Calculated properties

With harmonic transition-state theory on rev-vdW-DF2, we obtain for the dissociation step H₂(a) → 2 H(a) over Ru(0001) with an adlayer of 5.9 C₂H₅ per nm² (A = 1.02 nm²) (remark: this method missed its lab check on clean surfaces' barriers; a stray imaginary mode, so a lower structure may lie near; an adsorbed state may be short-lived; getting through the layer probably has a higher barrier; no saddle, as the path falls straight to the products) a log10 of the forward rate constant in s⁻¹ (200 °C) of 11.6, a log10 of the forward rate constant in s⁻¹ (300 °C) of 11.4 and a log10 of the forward rate constant in s⁻¹ (400 °C) of 11.2.